Computed values

At the r2SCAN level, F trapped at a vacancy of C in tungsten semicarbide in #162 (most stable of the nonequivalent C vacancy sites) (remark: not checked against measurements; includes the vacancy's move to another kind of site) shows a log₁₀(N_vac/N_host) for a trapped F fraction of 0.5 at T = 100 °C of -1.6, a log₁₀(N_vac/N_host) for a trapped F fraction of 0.5 at T = 400 °C of -1.0 and a log₁₀(N_vac/N_host) for a trapped F fraction of 0.5 at T = 800 °C of -0.7.